We ran r²SCAN on HSE06 geometries on interstitial chlorine complexed with substitutional selenium in diamond cubic silicon (charge 0, spin 1/2, about Cs symmetry, nucleus: Se with 3 Si at 2.41 to 2.47 Å and 1 Cl at 2.69 Å, part of the defect, 2.46 Å from the atom with the most spin) (remark: probably depends on the cell's size; sensitive to the k-mesh; the isotropic part lacks core polarization; in a test radical the isotropic part was over 25% off the all-electron value) and found that its isotropic part of the ⁷⁷Se hyperfine interaction is 392 MHz and its ⁷⁷Se dipolar hyperfine constant T (A∥ = A$_{iso}$ + 2T) is 25.8 MHz.